Calculated properties

Calculations on SrCsSbBr6 (P312, no. 149) with r2SCAN + spin-orbit coupling yield a spin splitting of the valence band of 51 meV and a spin splitting ΔCB of 320 meV.